[PBE0-D3(BJ)//ωB97X-D3(BJ)] gas-phase dissociative ionization e⁻ + AlH(NHtBu) → AlH⁺ + NHtBu + 2 e⁻ (remark: not checked against measurements): 0 K thermochemical limit for the reaction = 10.98 eV
[r2SCAN meta-GGA] amorphous oxide with a metal composition of In:Ga:Zn = 4:2:3, O atom (bonded to 2 In and 2 Zn; 3.84 Å from the defect) at an O vacancy holding one H (charge -1; as H on metal; the missing O was bonded to 2 In and 1 Zn; nearest metals In at 1.7 Å, In at 2.1 Å, Zn at 2.1 Å, In at 3.4 Å and In at 3.5 Å) (remark: not checked against measurements; a learned potential made the glass; metals trap two of the electrons, and in HSE06 such forms are almost never as stable as charge +1; without the cell's charged background, about 0.2 eV higher per unit of positive charge; with the core hole its sign may differ): initial-state O 1s core-level binding energy shift relative to the O average in the defect-free film = -0.19 eV, ΔEB(O 1s, initial state) with respect to the same site in the defect-free cell = -0.35 eV
[PBE0-D3(BJ)] the gas-phase reaction GaMe2(StBu) → GaMe2 + StBu (remark: not checked against measurements): bond dissociation enthalpy (BDE) at 298 K = 344.9 kJ/mol, molar reaction entropy Δ_rS_m at 298 K and 1 bar = 179 J/(mol K)
[r2SCAN-D4//ωB97X-D3(BJ)] the gas-phase dissociative electron attachment e⁻ + SiBr2I2 → SiBrI2⁻ + Br (remark: not checked against measurements): 0 K thermochemical limit for the reaction = 0.52 eV
[LAK on r2SCAN geometries] amorphous In-Zn-O with In:Zn = 1:1, O atom (bonded to 3 In and 1 Zn; 2.80 Å from the defect) at an O vacancy (charge +2; the missing O was bonded to 2 In and 1 Zn; nearest metals In at 2.0 Å, In at 2.1 Å, Zn at 2.8 Å, Zn at 3.3 Å and Zn at 3.5 Å) (remark: such values missed their lab check; a learned potential made the glass): ¹⁷O quadrupolar coupling constant C_Q = 3.83 MHz
[ωB97M-V//ωB97X-D3(BJ)] gaseous Mo(NtBu)(NMe2)2, name: (tert-butylimido)bis(dimethylamido)molybdenum (remark: a ground state's spin is unsure): energy of the optimised cation relative to the vertically ionised molecule = -0.05 eV
[r2SCAN+rVV10] hydroxylated α-Al2O3(0001), with 15.3 bridging OH per nm², reaction O-AlMe(OiPr)* + O3 → O-Al(OiPr)(OOOMe)* (oxidant's insertion; following O-H* + AlMe2(OiPr) → O-AlMe(OiPr)* + CH4; the grafted Al is bonded to one O and one OH of the surface), 1.37 nm² cell (remark: not checked against measurements): reaction energy from separated reactants to product = -3.65 eV, E_rxn at the most stable site found (product vs. separated reactants) = -3.71 eV
[ωB97M-V//ωB97X-D3(BJ)] the gas-phase dissociation HNMe2⁺ → NMe2⁺ + H, parent molecule: dimethylamine (remark: not checked against measurements; a ground state's spin is unsure; the ion is taken intact, though it has a lower isomer): energy change on dissociation at 0 K = 4.55 eV
[ωB97M-V//ωB97X-D3(BJ)] vapor-phase conversion of Pt(CH3)2 into PtH(CH3)2(OH) via H2O oxidative addition: Eckart tunnelling factor κ at 100 °C for the highest TS = 1.7, Eckart tunnelling factor κ at 200 °C for the highest TS = 1.4, Eckart tunnelling factor κ at 300 °C for the highest TS = 1.3, Eckart tunnelling factor κ at 400 °C for the highest TS = 1.2
[r2SCAN+rVV10] pristine C54-TiSi2(001), reaction C4H10O3P* → C4H10O2P* + O* at a full inhibitor layer of butylphosphonic acid (bound by BuPO3H2 → PC4H10O3* + H*; 3.8 per nm²), 1.57 nm² supercell (remark: the slab has a lower form): QTAIM charge of the reacting Ti atom at the transition state = 1.44 e, QTAIM charge of the reacting P atom at the transition state = 2.97 e, QTAIM charge of the reacting O atom at the transition state = -1.55 e
[HSE06 hybrid DFT] O-site N in amorphous In-Ga mixed oxide ([In]:[Ga] = 1:1), Ga–O bond distances of 1.85, 1.88 and 2.04 Å at this oxygen site before the defect is introduced (remark: a learned potential made the glass; not checked against measurements, and a related check on crystals missed; a single hole may be bound too weakly; one site in one model): U_eff = -0.61 eV
[r2SCAN+rVV10//rev-vdW-DF2] the reaction Al(C2H5)(acac)* → Al(C2H5)* + acac* on Al/Ni-terminated NiAl(110), acac: acetylacetonate (remark: this method puts whole depositions too far uphill): ΔE_rxn (species adsorbed separately) = 0.85 eV
[CCSD(T)//ωB97X-D3(BJ)] dissociative electron attachment to gas-phase MoClBr yielding Cl⁻ and MoBr (remark: not checked against measurements): 0 K thermochemical limit for the reaction = 0.36 eV
[HSE06 on r2SCAN geometries] amorphous oxide with a metal composition of In:Ga:Zn = 3:1:1, O atom (bonded to 3 In and 1 Zn; 2.92 Å from the defect) at an O vacancy holding one H (charge +1; as H on metal; the missing O was bonded to 2 In and 1 Zn; nearest metals In at 1.8 Å, Zn at 1.9 Å, In at 2.1 Å, In at 3.3 Å and Zn at 3.4 Å) (remark: such values missed their lab check; a learned potential made the glass; includes a lasting rearrangement of the glass): ¹⁷O quadrupolar coupling constant C_Q = -2.38 MHz
[transition-state theory on r2SCAN+rVV10] clean TiC(100), reaction BuSH → C4H9S* + H* (by C-H scission; BuSH = butanethiol), at a gas pressure of 10 Pa, in a 1.21 nm² simulation cell (remark: this method missed its lab check on sticking probabilities; the product can fall back, so it assumes a further step that takes 1 s; with estimated vibrations): log10(r_net / s⁻¹) per site at 150 °C, competing reactions neglected = -15.2, log10(r_net / s⁻¹) per site at 250 °C, competing reactions neglected = -15.0, log10(r_net / s⁻¹) per site at 350 °C, competing reactions neglected = -14.8, log10(r_net / s⁻¹) per site at 450 °C, competing reactions neglected = -14.6
[ωB97M-V/SMD//B3LYP-D4 with no outer waters] aqueous conversion of [CrCl2(H2O)3] (square pyramidal, quintet) to [CrCl2(H2O)4] (octahedral, quintet), H₂O(l) used to balance the equation (remark: not checked against measurements): ΔG°(25 °C) = 9.3 kJ/mol
[B2GP-PLYP-D3(BJ)//ωB97X-D3(BJ)] the gas-phase dissociative ionization e⁻ + RhCp(CO)(N2) → RhCp(CO)⁺ + N2 + 2 e⁻ (remark: not checked against measurements): 0 K thermochemical limit for the reaction = 8.10 eV
[transition-state theory on optB88-vdW//r2SCAN+rVV10] bare Ru(0001), reaction CoCp(CO)2 → C7H4CoO2* + H* (by C-H scission; CoCp(CO)2 = dicarbonyl(cyclopentadienyl)cobalt) at a full inhibitor layer of acetylacetone (enol) (bound by Hacac → C5H7O2* + ½ H2; 2.5 per nm²), 1.57 nm² cell, gas at 10 Pa (remark: not checked against measurements; assumes that the H is carried off; the inhibitors move aside, over an unknown barrier; with estimated vibrations): log10(r_net / s⁻¹) per site at 150 °C, competing reactions neglected = -5.7, log10(r_net / s⁻¹) per site at 250 °C, competing reactions neglected = -4.9, log10(r_net / s⁻¹) per site at 350 °C, competing reactions neglected = -4.4
[rev-vdW-DF2] surface reaction Mo(NH)Cl3(ads) → Mo(NH)Cl2(ads) + Cl(ads) on the Mo/N-terminated (001) plane of β-Mo2N (remark: this method missed its lab check; the program warned about an electronic state): transition-state energy relative to the adsorbed reactant = 0.47 eV
[r2SCAN-D4//ωB97X-D3(BJ)] exit-channel complex of the gas-phase WO2Cl2 + Si2H6 → WH(O)2Cl + SiH3SiH2Cl ligand exchange, in the singlet electronic state (remark: not checked against measurements): relative enthalpy at 298 K (vs. separated reactants) = 32.5 kJ/mol
[LAK] La7Rh3 (P63mc), r2SCAN structure: ⟨vF⟩ = 2.23 ×10⁵ m/s
[rev-vdW-DF2] single N atom adsorbed on the S side of free-standing 2H Janus MoSSe monolayer (remark: the same atoms are lower as another defect; such values missed their lab check): (+/0) charge transition level above the VBM = 0.50 eV, (+/0) charge transition level below the CBM = 1.12 eV, ε(+1/0) − E_vac = -5.37 eV, (0/-) charge transition level above the VBM = 1.31 eV, (0/-) charge transition level below the CBM = 0.30 eV, ε(0/-1) − E_vac = -4.55 eV
[RPBE//r2SCAN+rVV10] clean GaAs(001)-β2(2×4), reaction Al(CH3)3(g) → Al(CH3)2* + CH3* (dissociative adsorption; Al(CH3)2 goes to the As atom and CH3 to the Ga atom) at a threefold atom at the trench's edge and the dimer atom that it bears (bare Ga and bare As), 2.55 nm² cell (remark: not checked against measurements): ΔE_ads before reaction (negative if bound) = -0.07 eV, reaction energy from separated reactants to product = -0.29 eV
[r2SCAN meta-GGA] O-site F in amorphous In-Ga mixed oxide ([In]:[Ga] = 1:2), O site with original O–Ga bond lengths of 1.88, 1.94, 2.03 and 2.07 Å, EF at the CBM, referenced to ½F2 and ½O2 (remark: a learned potential made the glass; not checked against measurements; one site in one model): formation energy of the defect in the +1 charge state = -0.59 eV
[ωB97M-V//ωB97X-D3(BJ)] the gas-phase dissociative ionization e⁻ + imidazole → C3H3N2 (SMILES C1=CN=C[N]1) + H⁺ + 2 e⁻: 0 K thermochemical limit for the reaction = 17.52 eV
[RPBE on r2SCAN+rVV10 geometries] lone Ca atom on a substrate-free pristine 1T-PtS2 single layer (remark: not checked against measurements): penetration barrier through the sheet from the landing site = 2.95 eV, permeation barrier across the sheet, referenced to the lowest-energy site = 3.16 eV
[HSE06 hybrid DFT] β-Si3N4 (P63/m), C on N's site next to P on Si's site, charge +1, spin 1/2, on the N site with 3 Si at a mean 1.73 Å, about Cs symmetry, nucleus: Si with 4 N at 1.72 to 1.78 Å, 4.28 Å from the atom with the most spin, mean of 2 alike: integrated spin magnetization in the atom's Voronoi volume = 0.002 electrons, p-projected spin magnetization within the atom's PAW sphere = 0.001 electrons
[r2SCAN meta-GGA] hydrogen interstitial (H_i) in low-density amorphous InGaZnO4, density 5.24 g/cc, H sitting 1.76 Å from the Zn it is bonded to, first O neighbour of H at 2.49 Å, defect in the 0 charge state (remark: a learned potential made the glass): net atomic charge of H from Bader analysis = -0.07 e
[LAK on r2SCAN geometries] amorphous oxide with a metal composition of In:Ga:Zn = 3:1:2, O atom (bonded to 4 In; 3.24 Å from the defect) at an O vacancy holding two H (charge 0; as two H on metals; the missing O was bonded to 2 In, 1 Ga and 1 Zn; nearest metals In at 2.1 Å, In at 2.1 Å, Ga at 2.3 Å, Zn at 2.8 Å and Ga at 3.3 Å) (remark: such values missed their lab check; a learned potential made the glass; includes a lasting rearrangement of the glass): ¹⁷O quadrupolar coupling constant C_Q = 1.15 MHz
[ωB97M(2)//PBE0-D3(BJ)] gas-phase reaction HfCl4 + NH3 → HfCl3(NH2) + HCl (remark: not checked against measurements): reaction enthalpy at 298 K = 74.9 kJ/mol
[r2SCAN meta-GGA] Si2N2O (Cmc21), N on O's site, in its lowest form at each charge (remark: not checked against measurements): Ω_rel at q = 0 = 3.3 Å3
[r2SCAN meta-GGA] polar orthorhombic (Pca21) ZrO2 with Mg on 3.12% of the cation sites and compensating vacancies on 1.56% of the O sites, (001)-oriented film at -2% epitaxial strain, biaxial, one Zr31MgO63 special quasirandom structure, uniform switching in which polar layers become spacers and vice versa (remark: not checked against measurements): activation barrier for ferroelectric switching = 46.8 meV per formula unit, relative energy of the reversed state (initial state = 0, dopants not redistributed) = 25.0 meV per formula unit, spontaneous polarization Ps (half the switched charge along c) = 54.4 μC cm⁻²